First-principles data

Q: What does PBE+D3(BJ) give for a sheet of WSSe [R3m] (3 layers) (remark: doubtful: the gap is so narrow that the bands may be inverted)?
A: The mean electron effective mass is 0.64 electron masses.

Task: estimate the PBE+D3(BJ) result for a sheet of WMoS3Se [Pm, No. 6] (1 layer) (remark: doubtful).
Answer: mean electron effective mass 0.48 electron masses

Q: What does GLLB-SC give for CdHgZnTe3 [Cm, No. 8]?
A: The mean electron effective mass is 0.04 electron masses.

Q: What does PBEsol give for a sheet of Sn3S2Te2Se2 (remark: doubtful)?
A: The mean electron effective mass is 0.30 electron masses.

Task: estimate the PBEsol result for rock salt CaSe.
Answer: mean electron effective mass 0.37 electron masses

Task: estimate the PBE result for Sc3AlGa2N6 [C2/m, No. 12] (remark: doubtful).
Answer: mean electron effective mass 0.47 electron masses

Task: estimate the GLLB-SC result for a sheet of Mo2S2SeTe [Cm, No. 8] (1 layer) (remark: doubtful).
Answer: mean electron effective mass 0.71 electron masses

Task: estimate the PBE result for Pb4SnSeTe3S [Imm2, No. 44].
Answer: mean electron effective mass 0.14 electron masses

Task: estimate the r2SCAN+D4 result for Bi3SbTe6 [Cm].
Answer: mean electron effective mass 0.12 electron masses

Q: What does r²SCAN give for In2ScGaO6 [R3]?
A: The mean electron effective mass is 0.31 electron masses.

Q: What does PBEsol give for Cs3Mg3Br7Cl2 [C2/m]?
A: The mean electron effective mass is 0.36 electron masses.

Q: What does LDA give for Sb6SSe4Te4 [Cm, No. 8] (remark: doubtful: the gap is so narrow that the bands may be inverted)?
A: The mean electron effective mass is 0.27 electron masses.